Calculated properties

compound, space group, functional, density [g/cm³], cohesive energy [eV/atom]
monoclinic BeLiBN2, Pc, r²SCAN, 2.00, 5.34